{"compound": "gas-phase reaction BI → B + I", "method": "a collision-limit estimate on r2SCAN-D4//PBE0-D3(BJ)", "remark": "not checked against measurements", "log10 of an upper bound on the high-pressure rate constant in s⁻¹ at 200 °C": -21.5, "log10 of an upper bound on the high-pressure rate constant in s⁻¹ at 300 °C": -15.0, "log10 of an upper bound on the high-pressure rate constant in s⁻¹ at 400 °C": -10.5}
{"compound": "gaseous NbOCl", "system": "name: chlorooxoniobium", "method": "r2SCAN-D4//ωB97X-D3(BJ)", "remark": "not checked against measurements", "IP_vert [eV]": 8.02, "ionization energy (adiabatic) [eV]": 7.89, "vertical electron affinity [eV]": 1.45, "adiabatic electron affinity EA_ad [eV]": 1.65, "vertical detachment energy (VDE) of the anion [eV]": 1.84}